First-principles data

Crystal	Symmetry	Case	Method	Remark	Result
CaTiO<sub>3</sub> in the perovskite structure with 1 Na and 1 Nb substituting for Ca and Ti, respectively, per 8 f.u.	-	constant-strain, single-domain values at 0 K for one stress-free quasirandom P1 structure, pseudocubic axes ordered a ≤ b ≤ c	GGA-PBEsol	the same calculation in r2SCAN+rVV10 missed its lab check; the perovskite cell's tilts and polarity may come from its cation order; the cell is polar, so this may be a frozen ferroelectric's response; r2SCAN+rVV10 overestimates undoped CaTiO3's permittivity	min. principal dielectric constant (static) 82.1; second-largest principal static dielectric constant 186; maximum static dielectric eigenvalue ε<sub>max</sub> 375
transition structure for formation of SiBr<sub>3</sub>I and SiH<sub>2</sub>BrI via gas-phase ligand exchange of SiBr<sub>4</sub> with SiH<sub>2</sub>I<sub>2</sub>	-	on the singlet potential energy surface	ωB97X-D3(BJ)	-	Si-Br distance (forming bond) 2.52 Å; Mayer bond order between the bond-forming Si and Br atoms 0.66
4H-CSi	P6<sub>3</sub>mc	S-vacancy pair (S<sub>C</sub>–V<sub>C</sub>), at the h site of C and the k site of C, spin moment 0 μB in charge state +2 and 1 μB in charge state +1	HISS	such values missed their lab check	reorganization energy in charge state +2, from the optimized geometry of charge state +1 0.75 eV; HR factor, q = +2, starting at the q = +1 geometry 25; ħΩ (charge +2, +2/+1 configuration coordinate) 27 meV; reorganization energy in charge state +1, from the optimized geometry of charge state +2 0.88 eV; HR factor, q = +1, starting at the q = +2 geometry 25; ħΩ (charge +1, +2/+1 configuration coordinate) 33 meV
amorphous In-Ga oxide (In:Ga = 1:2)	-	O atom (neighbours Ga at 1.83 Å (which has 4 O), Ga at 1.84 Å (4 O), In at 2.46 Å (6 O); 2.91 Å from the defect) at an O vacancy (charge +1; the missing O was bonded to 3 Ga; nearest metals Ga at 1.6 Å, Ga at 1.8 Å, Ga at 2.1 Å, In at 3.1 Å and Ga at 3.6 Å)	HSE06 on r²SCAN geometries	not checked against measurements; a learned potential made the glass; it may ionize in a larger cell; this form is never the stable one in HSE06	Fermi contact coupling A<sub>iso</sub> of ¹⁷O -59.4 MHz; oxygen-17 principal hyperfine parameter A of smallest magnitude -48.7 MHz; principal value of A(¹⁷O) with the second-largest magnitude -49.2 MHz; principal value of A(¹⁷O) with the largest magnitude -80.4 MHz
ordered Hf<sub>0.5</sub>Zr<sub>0.5</sub>O<sub>2</sub>	Pc	N on the O site, O site, 2 Hf + 2 Zr neighbours at a mean 2.19 Å, net moment 1 μB at charge 0 and 0 μB at charge -1, metastable form at charge 0	HISS	one charge is never the lowest (negative U); such values missed their lab check	reorganization energy in charge state 0, from the optimized geometry of charge state -1 1.29 eV; HR factor, q = 0, starting at the q = -1 geometry 37; ħΩ (charge 0, 0/-1 configuration coordinate) 30 meV; reorganization energy in charge state -1, from the optimized geometry of charge state 0 1.38 eV; HR factor, q = -1, starting at the q = 0 geometry 37; ħΩ (charge -1, 0/-1 configuration coordinate) 33 meV
Ge(100)-(2×1) slab, one OH plus one H per dimer, every OH on the same row side, after Cl substitution of 2.3 OH per square nanometre	-	removal of one surface atom as GeCl(g), 1.28 nm² surface cell	HSE06//r²SCAN+rVV10	not checked against measurements; an upper bound	removal energy at the easiest site found, with any ligands taken from the surface 4.65 eV
complex of Nb(CH<sub>3</sub>)Cl<sub>4</sub> with In(CH<sub>3</sub>)<sub>2</sub>Cl formed when NbCl<sub>5</sub> and In(CH<sub>3</sub>)<sub>3</sub> exchange ligands in the gas phase	-	multiplicity: singlet	ωB97M-V//ωB97X-D3(BJ)	not checked against measurements	enthalpy at 298 K with respect to the infinitely separated reactants -124.1 kJ/mol
the reaction HCl* → Cl* + H* on Al-terminated Ni2Al3(10-11)	-	-	harmonic transition-state theory on rev-vdW-DF2	this method missed its lab check on barriers	log10 k<sub>f</sub>(200 °C) in s⁻¹ 12.3; log10 k<sub>f</sub>(300 °C) in s⁻¹ 12.2; log10 k<sub>f</sub>(400 °C) in s⁻¹ 12.2; log10 of the reverse rate coefficient in s⁻¹ per surface site at 300 °C, for unit coverages of the reacting species -6.0; log10 of the probability of reaction per surface impingement from the gas at 300 °C -0.1
interstitially incorporated Ir in amorphous Si<sub>2</sub>N<sub>2</sub>O	-	energetically preferred site of each cell, arithmetic mean over cells	r²SCAN+rVV10 on r²SCAN geometries	not checked against measurements; a learned potential made the glass; the guest binds to a flaw of the glass in some cells; inside a band	ε(3+/2+) − E<sub>v</sub> -1.06 eV; ε(2+/+) − E<sub>v</sub> -0.09 eV
α-In<sub>2</sub>Se<sub>3</sub>-type Ga<sub>2</sub>S<sub>2</sub>Se QL, atomic order S-Ga-Se-Ga-S (bottom first)	-	relaxed from a polar start, tetrahedral metal below and octahedral metal above	r²SCAN	not checked against measurements	lattice constant 3.657 Å; out-of-plane distance Δz between the two surface atomic planes 6.09 Å; height of the middle anion above the metals' mean 0.340 Å; vertical 2D polarization (up is positive) -12.68 pC/m; change in electrostatic potential from the vacuum below to the vacuum above -1.432 V
alpha-quartz GeO<sub>2</sub>	-	vacancy on the O sublattice, total magnetization (μB): 0 for q = +2, 1 for q = +1	HSE	one charge is never the lowest (negative U); one vibration describes it poorly; such barriers missed their lab check, and real ones can be far lower	classical barrier to hole trapping by the defect in charge state +1, from configuration-coordinate curves 0.30 eV
amorphous SiO2 with 4.1 F per nm²	-	etch step (*O)SiF3 + HF(g) + NH3(g) → *OH + NH3(g) + SiF4(g) (HF breaking the last Si-O back bond, with NH3 as the proton's relay; once the site has reacted with 2 HF), at the Si that starts bonded to F at 1.56, F at 1.57, F at 1.57 and O at 1.60 Å, whose 1.60 Å bond breaks, 1.45 nm² cell	HSE06-D3(BJ)//r²SCAN+rVV10	r2SCAN+rVV10 missed its lab check on barriers; a barrierless path may exist; a higher saddle may lie on the way; one patch of a glass that a learned potential made; one site of one small amorphous model; the saddle covers only a later part of the step; the surface is metastable, as it has a lower form	E(TS) − E(separated reactants) -0.63 eV
ordered In<sub>0.25</sub>Al<sub>0.75</sub>P	P-43m	Ge on the P site, ordered alloy	r²SCAN with HSE06 band edges	the host's gap may be too narrow; this method missed its lab check	ε(+/0) − E<sub>v</sub> 0.28 eV; E<sub>c</sub> − ε(+/0) 2.12 eV; ε(0/-) − E<sub>v</sub> 0.85 eV; E<sub>c</sub> − ε(0/-) 1.55 eV
the reaction Si3H8* → SiH3SiH2SiH2* + H* on Co/Si-terminated CoSi(100) precovered with 3.2 Me-amd per nm²	-	1.56 nm² cell, Me-amd: N,N'-dimethylacetamidinate	RPBE//rev-vdW-DF2	the layer has a lower arrangement that the search missed; the clean surface's cell may differ in width; the clean surface's value is doubtful	difference in gas-referenced transition-state energy between the covered and clean surfaces (covered − clean) 3.43 eV
amorphous In-Ga-Zn oxide (In:Ga:Zn = 2:3:1)	-	O atom (bonded to 2 In, 1 Ga and 1 Zn; to 2 In and 1 Zn without the defect; 3.63 Å from the defect) at interstitial H (charge +1; as a hydroxyl; nearest metals Ga at 2.5 Å, Zn at 2.6 Å, Zn at 2.8 Å, In at 2.9 Å and In at 2.9 Å)	r²SCAN	such values missed their lab check; a learned potential made the glass; the sign means little, as η is near 1	¹⁷O quadrupole coupling constant (C_Q) -1.31 MHz; EFG asymmetry parameter η 0.90
vacancy on a Se site near the interface of amorphous Al<sub>2</sub>O<sub>3</sub> on monolayer WSe<sub>2</sub>	-	distance 1.6 Å from interface 1 into the WSe<sub>2</sub> monolayer, site bonded to 3 W atoms	HISS	one site in one model; one charge is only metastable; includes a wider rearrangement of the stack; the same calculation in HSE06 missed its lab check	trap energy above the valence band of 1L WSe<sub>2</sub>, -1/-2 transition 1.93 eV
beryllium and silicon co-doped AlN, rocksalt phase, at 4.17% and 4.17% of the cation sites, respectively	-	zero stress, one Al<sub>44</sub>Be<sub>2</sub>Si<sub>2</sub>N<sub>48</sub> special quasirandom structure (SQS)	GGA-PBEsol	the same calculation in r2SCAN+rVV10 missed its lab check	ΔE relative to wurtzite 255.3 meV per formula unit
the gas-phase protolysis TiH2CpCl + H2 → TiH3Cp + HCl	-	-	collision-limit rate theory on CCSD(T)//ωB97X-D3(BJ)	the same calculation in ωB97M-V missed its lab check on rates; no saddle was found, and the real rate may be far lower	upper bound on log10(k<sub>∞</sub>/cm³ molecule⁻¹ s⁻¹) at 100 °C -37.3; upper bound on log10(k<sub>∞</sub>/cm³ molecule⁻¹ s⁻¹) at 200 °C -31.0; upper bound on log10(k<sub>∞</sub>/cm³ molecule⁻¹ s⁻¹) at 300 °C -26.9; upper bound on log10(k<sub>∞</sub>/cm³ molecule⁻¹ s⁻¹) at 400 °C -24.0
subsurface H_i in ZrSi<sub>2</sub>(021) (Si termination)	-	axes c < a < b, the most weakly bound atom of an adsorbed layer of 9.8 H atoms/nm² (6 per cell), with the others left on the surface, most stable site up to 2.58 Å deep	rev-vdW-DF2	this method missed its lab check on pure metals	energy relative to the adsorbed state H* 0.91 eV
amorphous In-Zn oxide (In:Zn = 2:1)	-	O atom (bonded to 3 In and 1 Zn; to 2 In and 1 Zn without the defect; 2.97 Å from the defect) at an O vacancy with one H 3.1 Å away (charge -1; as H on metal; the missing O was bonded to 3 In; the metals nearest to the vacant site are In at 1.5 Å, In at 2.1 Å, In at 2.4 Å, Zn at 2.4 Å and In at 3.6 Å)	HSE06 on r²SCAN geometries	such values missed their lab check; a learned potential made the glass; it may ionize in a larger cell; metals trap two of the electrons, and in HSE06 such forms are almost never as stable as charge +1; includes a lasting rearrangement of the glass	¹⁷O quadrupole coupling constant (C_Q) -1.55 MHz
AbC BaC-stacked SnSSe on SnSe<sub>2</sub>, with SnSSe ordered S-Sn-Se from the bottom	-	stacking sequence read from the bottom up, capital letters denote anions, lattice-matched by strain	rev-vdW-DF2	not checked against measurements; sensitive to the choice of valence shells	total energy relative to the AbC AcB stacking -6.32 meV per unit cell; interlayer separation measured between the facing planes of atoms 2.845 Å
GaN(0001) partially Cl-terminated, 3 Cl to every 4 top-layer Ga	-	one impact of a neutral 50 eV Ar atom, incident along the surface normal, path 1.65 Å from Cl at 1.8 Å above the top and 1.91 Å from Cl at 1.8 Å above the top, substrate at 0 K, depths relative to the highest host atom, positive downward	r²SCAN molecular dynamics	one trajectory, not a mean	distance from the projectile to the nearest atom at 0.8 fs 3.66 Å; distance from the projectile to the nearest atom at 5 fs 3.10 Å; distance from the projectile to the nearest atom at 9.2 fs 2.57 Å; distance from the projectile to the nearest atom at 13.5 fs 2.14 Å; distance from the projectile to the nearest atom at 18 fs 1.88 Å; distance from the projectile to the nearest atom at 22.9 fs 1.86 Å
a-MgAl<sub>2</sub>O<sub>4</sub>	-	one triplet O2 molecule, guest stationary in the most stable position of one cell, its centre 2.47 Å from the nearest atom of the empty glass, nearest guest–host pair O–Al at 2.32 Å	r²SCAN+rVV10	a learned potential made the glass; the search can miss sites where the gas takes an electron or reacts; the gas is partly an ion, which semilocal DFT favours	net Bader charge on the molecule -0.37 e; on-molecule spin as a fraction of the free-molecule spin (S/S<sub>free</sub>) 0.85; molecular bond length 1.254 Å; greatest distance moved by any atom of the glass 0.31 Å; distortion energy of the glass matrix 0.29 eV
non-crystalline HfO<sub>2</sub> layer over a non-crystalline Al<sub>2</sub>O<sub>3</sub> underlayer	-	O atom (bonded to 2 Al at 1.75 to 1.76 Å and 1 Hf at 2.11 Å; 2.4 Å from the defect's centre; 0.9 Å into the amorphous Al2O3 from the interface) at interstitial H (charge -1; 0.2 Å into the amorphous HfO2 from the interface) in a stack	PBEsol ΔSCF on HSE06 geometries	atoms' shifts narrowly missed their lab check; one small model of the interface; includes a wider rearrangement of the stack	O 1s binding energy shift with respect to the same atom without the defect -0.49 eV; initial-state term of ΔE<sub>B</sub>(O 1s) relative to the same atom in the defect-free model -0.50 eV; O 1s ΔBE, final-state part (with defect minus without, same atom) 0.01 eV